O_i point defect near the interface of a-ZrO2 on a-Al2O3, 4.4 Å into the amorphous ZrO2 from interface 2, bonded to 2 O + 1 Zr at charge +2, bonded to 3 Zr at charge -2 / TASK (remark: one site in one model; the same calculation in HSE06 missed its lab check) / effective correlation energy U (charge +1): 0.83 eV / effective correlation energy U (charge 0): 0.78 eV
Si vacancy near the interface of an Al2O3 layer on 4H-SiC(0001), 3.3 Å into the 4H-SiC from interface 1, the Si face, (0001), of 4H-SiC against Al2O3, at a site bonded to 4 C / HISS (remark: one site in one model; the defect moves or rebonds away from this site; the same calculation in HSE06 missed its lab check) / effective correlation energy U (charge +1): 0.86 eV / effective correlation energy U (charge 0): -0.42 eV / effective correlation energy U (charge -1): 0.69 eV
H_i point defect near the interface of a-HfO2 on a-SiO2, 0.1 Å into the amorphous HfO2 from interface 1, bonded to 1 O at charge +1, bonded to 1 Si at charge -1 / TASK (remark: one site in one model; includes a wider rearrangement of the stack; the H stays a proton, with its electrons on the stack's own atoms; not converged with the cell's size; the same calculation in HSE06 missed its lab check) / effective correlation energy U (charge 0): -3.12 eV
interstitial H near the interface of amorphous Al2O3 on monolayer MoS2, 0.4 Å into the monolayer MoS2 from interface 1, bonded to 1 O at charge +1, bonded to 1 S at charge -1 / HSE06+D3(BJ) (remark: one site in one model; includes a wider rearrangement of the stack; its depth differs with its charge; this method missed its lab check) / effective correlation energy U (charge 0): -2.07 eV